At the DD-PBE0 on HSE06 geometries level, the magnesium-calcium pair (Mg<sub>Ga</sub>–Ca<sub>Ga</sub>) in hexagonal GaN (charge 0, spin 1, about C1 symmetry, nucleus: Ga with 4 N at 1.92 to 1.95 Å, 1.93 Å from the atom with the most spin) (remark: the isotropic part lacks core polarization) shows a ⁶⁹Ga isotropic hyperfine coupling of -48.9 MHz and a b(⁶⁹Ga) (axial hf term, A∥ = a + 2b) of 0.73 MHz.

According to PBEsol on HSE06 geometries, an antimony dopant on a gallium site in 3C-GaP (charge -1, spin 1/2, about C3v symmetry, nucleus: Ga with 4 P at 2.35 to 2.37 Å, 3.29 Å from the atom with the most spin, mean of 3 alike) (remark: the isotropic part lacks core polarization) has a ⁶⁹Ga isotropic hyperfine coupling of -12.3 MHz and a b(⁶⁹Ga) (axial hf term, A∥ = a + 2b) of 2.10 MHz.

According to DD-PBE0 on HSE06 geometries, a beryllium dopant on a gallium site in monoclinic Ga<sub>2</sub>O<sub>3</sub> (charge 0, spin 1/2, on the Ga site with 4 O at a mean 1.84 Å, about Cs symmetry, nucleus: Ga with 6 O at 1.94 to 2.09 Å, 4.19 Å from the atom with the most spin, mean of 2 alike) (remark: the isotropic part lacks core polarization) has a ⁶⁹Ga isotropic hyperfine coupling of -2.94 MHz and a b(⁶⁹Ga) (axial hf term, A∥ = a + 2b) of 0.22 MHz.

At the HSE06 hybrid DFT level, the hydrogen-gallium pair (H<sub>i</sub>–Ga<sub>Hf</sub>) in ordered Hf<sub>0.5</sub>Zr<sub>0.5</sub>O<sub>2</sub> (Pc, monoclinic) (polar orthorhombic phase, Hf and Zr in alternate (001) planes, charge -1, spin 1/2, about C1 symmetry, nucleus: Ga with 3 O at 1.87 to 1.99 Å and 1 H at 1.90 Å, part of the defect and with the most spin) (remark: this charge is never the stable one; the isotropic part lacks core polarization) shows a ⁶⁹Ga isotropic hyperfine coupling of 4679 MHz and a b(⁶⁹Ga) (axial hf term, A∥ = a + 2b) of 78.3 MHz.

According to DD-PBE0 on HSE06 geometries, the lanthanum-gallium pair (La<sub>Al</sub>–Ga<sub>Al</sub>) in alpha-Al<sub>2</sub>O<sub>3</sub> (charge -1, spin 1/2, about C1 symmetry, nucleus: Ga with 5 O at 1.98 to 2.26 Å, part of the defect and with the most spin) (remark: this charge is never the stable one; the isotropic part lacks core polarization) has a ⁶⁹Ga isotropic hyperfine coupling of 8851 MHz and a b(⁶⁹Ga) (axial hf term, A∥ = a + 2b) of 11.8 MHz.

At the r2SCAN on HSE06 geometries level, the scandium-gallium pair (Sc<sub>Mg</sub>–Ga<sub>Mg</sub>) in rock-salt MgO (charge +1, spin 1/2, about C2v symmetry, nucleus: Ga with 4 O at 2.02 to 2.17 Å, part of the defect and with the most spin) (remark: this charge is never the stable one; the isotropic part lacks core polarization; in a test radical the isotropic part was over 25% off the all-electron value) shows a ⁶⁹Ga isotropic hyperfine coupling of 7556 MHz and a b(⁶⁹Ga) (axial hf term, A∥ = a + 2b) of 21.6 MHz.

At the HSE06 hybrid DFT level, the zinc-gallium pair (Zn<sub>Ga</sub>–Ga<sub>As</sub>) in ZB GaAs (charge 0, spin 1/2, about Cs symmetry, nucleus: Ga with 1 Ga at 2.40 Å and 3 As at 2.44 to 2.49 Å, 2.4 Å from the atom with the most spin) (remark: probably depends on the cell's size; rough, as it's sensitive to the k-mesh; the isotropic part lacks core polarization) shows a ⁶⁹Ga isotropic hyperfine coupling of -75.6 MHz and a b(⁶⁹Ga) (axial hf term, A∥ = a + 2b) of -1.42 MHz.